Computed values

r2SCAN meta-GGA gives stannite Cu2ZnSiTe4 a crystallographic density D_x of 5.71 g/cc, an E_compound − E_competing phases of 12 meV per atom and a crystal binding energy relative to isolated atoms of 3.10 eV/atom. Experiment gives Cu2ZnSiTe4 (I-42m) a density of 5.77 g/cm³ (stannite, 300 K, X-ray).